Calculated properties

BeCN<sub>2</sub> [Pnma, no. 62] / HSE06 / calculated least direct gap 3.96 eV
CuMg3AlTe5 [P3m1] / HSE06 / calculated least direct gap 0.79 eV